compound, symmetry, case, functional, remark, result
Ba5Sb3, P63/mcm, "(10-11) surface, ending in half a plane of Ba over Sb, Ba, BaSb, Ba, Sb, 2 Ba and Sb", r2SCAN+rVV10, -, tensile surface stress averaged over directions 0.1 N/m
SrP7(10-1) slab, P2_1/c, "outermost layer Sr, subsurface P, from the bulk band edges", r2SCAN, -, ionization potential 4.11 eV
CuGaTeS(010) slab, Cc, "outermost layer Cu, subsurface TeS, from the bulk band edges", HSE06, -, ionization potential 5.56 eV
Ba2SrIn2O6, I4/mmm, "(103) surface, ending in Ba over O, from the bulk band edges", HSE06, -, ionization potential 3.83 eV
Ti3AlC4, Pm-3m, dilute Zn solute, r2SCAN, it replaces C, heat of solution at saturation 0.96 eV; change of volume 11.0 Å³ per solute atom
niobium trisulfide-I, P-1, "nitrogen-for-sulfur substitution, lattice site 2i, frac. coords [0.04, 0.13, 0.84]", r2SCAN+rVV10 with HSE06 band edges, -, zero phonon line (hole capture at charge -1) 0.92 eV; relaxation energy (hole capture at charge -1) 0.29 eV; mean phonon energy (hole capture at charge -1) 35 meV; lower bound on the Huang Rhys factor (hole capture at charge -1) 8.3; classical barrier to nonradiative capture (hole capture at charge -1) 0.35 eV; emission peak if radiative (hole capture at charge -1) 0.63 eV
Sb4Te3, R-3m, dilute Mn solute, r2SCAN+rVV10, it replaces Sb, heat of solution at saturation -0.10 eV; change of volume -13.9 Å³ per solute atom; solute moment 4.4 μB
Sr6CaZr(BO3)6, R-3, interstitial hydrogen atom, HSE06, -, transition level above valence band (+1/-1) 3.78 eV; transition level below conduction band (+1/-1) 2.30 eV
Hg2ZnS3, P3m1, "neutral Hg vacancy, site 1b at 1/3 2/3 0.35, Hg-rich", r2SCAN, -, defect formation energy 1.86 eV
hafnium silicate (HfSiO4), I4_1/amd, oxygen–hafnium divacancy, r2SCAN, the host may rearrange around v_Hf–v_O(+2), transition level above valence band (+2/0) 0.28 eV
α-alumina, R-3c, germanium-for-aluminum substitution next to a carbon-for-aluminum substitution, HSE06, C_Al–Ge_Al(-2) has rearranged away from the named sites; the host may rearrange around C_Al–Ge_Al(-2), net spin moment (charge -2) 0 μB
zinc sulfide (ZnS), F-43m, "Pd_i migration, zinc-blende, neutral", HSE06, -, migration barrier (in all three dimensions) 0.43 eV
U3Si2C2(001) slab, I4/mmm, "outermost layer a half layer of U, subsurface Si, U and C", r2SCAN, -, outer atoms move out from slab middle (U) -0.50 Å
ilmenite-type ZnSnO3, R-3, Zn vacancy, r2SCAN with HSE06 band edges, -, emission width at 300 K (electron capture at charge -1) 0.63 eV
silicon triboride (SiB3), Imma, "gallium-for-silicon substitution, Wyckoff site 8h, x = 0, y = 0.15, z = 0.0", r2SCAN with HSE06 band edges, further charges may be stable, emission width at 300 K (electron capture at charge 0) 0.34 eV
2H-molybdenum disulfide, -, selenium-for-sulfur substitution next to a phosphorus-for-sulfur substitution, r2SCAN, P_S–Se_S(-1) has its parts in two layers, binding energy (positive if they attract) (P_S(-1) + Se_S(0) → P_S–Se_S(-1)) 0.03 eV